BaCrAsO6 (P312)
functional: r2SCAN+U shifted to the HSE06 gap
n(E ⊥ c) at 589 nm: 2.29
index of refraction for c-polarized light (589 nm): 2.15

orthorhombic Rb4Np3PuO12 (No. 69)
functional: r2SCAN shifted to the HSE06 gap
RI at 589 nm (along a): 2.26
refractive index nb at 589 nm: 2.46
index of refraction for c-polarized light (589 nm): 2.49

rhombohedral ReC2O2I2 (No. 148)
functional: r2SCAN+rVV10 shifted to the HSE06 gap
n(E ⊥ c) at 589 nm: 2.49
index of refraction for c-polarized light (589 nm): 3.33

rhombohedral CsLaIn2Cl6 (No. 146)
functional: r2SCAN+rVV10 shifted to the HSE06 gap
n(E ⊥ c) at 589 nm: 1.92
index of refraction for c-polarized light (589 nm): 1.91

monoclinic NaBe2(BO3)F2 (No. 5)
functional: r2SCAN shifted to the HSE06 gap
refractive index at 589 nm nearly parallel to a*: 1.42
refractive index nb at 589 nm: 1.47
principal index of refraction at λ = 589 nm with vibration direction 3° from c: 1.48

Bi2MgPtO6 (P21/c)
functional: r2SCAN shifted to the HSE06 gap
refractive index nb at 589 nm: 2.54
refractive index along c* at a wavelength of 589 nm: 2.55
RI at 589 nm (along a): 2.73

monoclinic C15H17Cl2NO (No. 9)
functional: r2SCAN+rVV10 shifted to the HSE06 gap
refractive index nb at 589 nm: 1.70
principal index of refraction at λ = 589 nm with vibration direction 16° from c: 1.73
n(589 nm) at 14° from the a axis: 1.79

tetragonal Sr12Al14O33 (No. 82)
functional: r2SCAN shifted to the HSE06 gap
n(E ⊥ c) at 589 nm: 1.64
index of refraction for c-polarized light (589 nm): 1.66

stannite-type Cu2FeGeSe4
functional: r2SCAN shifted to the HSE06 gap
n(E ⊥ c) at 589 nm: 3.69
index of refraction for c-polarized light (589 nm): 3.67

monoclinic SrPtGeO5 (No. 15)
functional: r2SCAN shifted to the HSE06 gap
principal index of refraction at λ = 589 nm with vibration direction 7° from c: 2.37
refractive index nb at 589 nm: 2.46
refractive index at 589 nm nearly parallel to a*: 2.50

triclinic OsTe2Cl12 (No. 2)
functional: r2SCAN+rVV10 shifted to the HSE06 gap
refractive index along c* at a wavelength of 589 nm: 2.20
refractive index n at 9° from [010] (λ = 589 nm): 2.32
n(589 nm) at 35° from the a axis: 2.46

monoclinic KHIF (No. 8)
functional: r2SCAN+rVV10 shifted to the HSE06 gap
principal index of refraction at λ = 589 nm with vibration direction 34° from c: 1.70
refractive index nb at 589 nm: 1.71
n(589 nm) at 36° from the a axis: 1.81